First-principles data

Q: What does HSE06 hybrid DFT give for the oxygen vacancy with 2 added hydrogen atoms near the interface of Al₂O₃ on Ga-terminated GaAs(001) (0.1 Å into the amorphous Al2O3 from interface 1, the upper cation-terminated (001) face of GaAs against Al2O3) (remark: one site in one model; one charge is only metastable; includes a wider rearrangement of the stack; this method missed its lab check)?
A: The trap energy ET − EV for the +2/+1 transition, with respect to the GaAs valence band is 1.72 eV and the trap energy ET − EV for the 0/-2 transition, with respect to the GaAs valence band is 1.34 eV.